DFT results

| Crystal | Space group | System | Functional | Result |
|---|---|---|---|---|
| SrSn4Se5 | Immm | -3% uniaxial strain along [010] | PET-OMAD-S (machine-learned potential) | energy relative to the unstrained cell 10.72 meV/atom; uniaxial stress, positive in tension -4.482 GPa |
| CaMgS2 | P4/mmm | +2.4% biaxial strain in the (001) plane | PET-MAD-S 1.6 (machine-learned potential) | energy relative to the unstrained cell 10.67 meV/atom; mean in-plane stress, positive in tension 3.256 GPa |